First-principles data

Calculations on an isolated N impurity in monoclinic Ta₂V₃C₄ [#12] with r2SCAN yield a C-site substitutional solution enthalpy of N of -1.93 eV, a C-site substitutional solution enthalpy of N at solute saturation of 0.26 eV and a change in supercell volume on replacing one carbon atom with nitrogen of -0.2 Å^3.
Calculations on an isolated N impurity in Ti₅Al₂C₃ MAX phase with r2SCAN yield a C-site substitutional solution enthalpy of N of -4.08 eV, a C-site substitutional solution enthalpy of N at solute saturation of -0.22 eV and a change in supercell volume on replacing one carbon atom with nitrogen of -2.6 Å^3.